DFT (r2SCAN) run on Pd2Pt6Zn (P42/mnm) finished: CIE L* = 88, a* coordinate in CIELAB color space = 1, b* coordinate in CIELAB colour space = 5, chroma C* = 5
DFT (r2SCAN) run on K3Ge(OH)S3·H2O (P-1, No. 2) finished: number of 2p electrons per oxygen atom in filled states = 5.0, mean energy of the filled oxygen 2p states measured from the valence band edge = -4.42 eV, number of 1s electrons per hydrogen atom in filled states = 0.4, mean energy of the filled hydrogen 1s states measured from the valence band edge = -7.21 eV, number of 3p electrons per sulfur atom in filled states = 4.9, mean energy of the filled sulfur 3p states measured from the valence band edge = -1.03 eV
r2SCAN+rVV10 run on Rb3Na3CaBr8 (R-3m, No. 166) finished: energy offset between the first and second valence bands = 0.00 eV
r2SCAN+U run on SrEu2NpO6 (C2/m) finished: shortest Np–O bond length = 2.14 Å, shortest Eu–O bond length = 2.37 Å, shortest Sr–O bond length = 2.40 Å
hybrid DFT (HSE06) run on C7H17NO7S (P-1) finished: calculated minimum direct band gap = 7.23 eV, bandgap calculated with spin–orbit coupling (SOC) = 7.22 eV
DFT (r2SCAN) run on berlinite (AlPO4) (P3121) finished: elastic tensor component C11 = 68.2 GPa, elastic tensor component C12 = 10.7 GPa, elastic tensor component C13 = 13.3 GPa, elastic tensor component C33 = 89.4 GPa, elastic tensor component C44 = 44.0 GPa, elastic tensor component C14 = 13.1 GPa [expt.: C11 = 67 GPa (berlinite, single crystal, approximately constant field), C12 = 10.5 GPa (berlinite, single crystal), C13 = 13.1 GPa (berlinite, single crystal), C33 = 85.8 GPa (berlinite, 298 K, constant electric field), C44 = 43.2 GPa (berlinite, single crystal)]
r2SCAN+rVV10 run on RbLiPaS3 (Cmcm, No. 63) finished: average Bader charge of Rb = 0.83 e, average Bader charge of Li = 0.87 e, average Bader charge of Pa = 2.22 e, average Bader charge of S = -1.31 e
DFT (r2SCAN) run on MnPd4PtAs (P4/mmm, No. 123) finished: average Bader charge of Mn = 1.04 e, average Bader charge of Pd = -0.15 e, average Bader charge of Pt = -0.64 e, average Bader charge of As = 0.20 e
DFT (r2SCAN) run on Zr3Co2CuAl3 (P-62m, No. 189) finished: absolute value of eQV_zz/h at the cobalt nucleus = 86.1 MHz, Co NQR frequency ν_NQR (highest line) = 18.5 MHz, main component Vzz of the EFG tensor at Cu = 4.09 ×10²¹ V/m², quadrupole asymmetry parameter for copper = 0.00, absolute value of eQV_zz/h at the copper nucleus = 21.8 MHz, Cu NQR frequency ν_NQR (highest line) = 10.9 MHz
DFT (r2SCAN) run on Ni7Au (Fm-3m, No. 225) finished: net spin moment = 0.6 Bohr magnetons per atom
r2SCAN+rVV10 shifted to the HSE06 gap run on Ag2BeBr4 (I-42m, No. 121) finished: E_onset (direct absorption, α = 1/μm) = 3.76 eV, calculated E_onset − Eg = 0.04 eV, E_onset (direct absorption, α = 10/μm) = 5.20 eV, direct optical absorption coefficient α at λ = 589 nm = 0.00 per μm, theoretical maximum power conversion efficiency of a 0.5 μm thick solar cell from direct absorption = 0.4 %
DFT (r2SCAN) run on ScCo2Al (Fm-3m, No. 225) finished: CIE L* = 76, a* coordinate in CIELAB color space = 1, b* coordinate in CIELAB colour space = 2, chroma C* = 2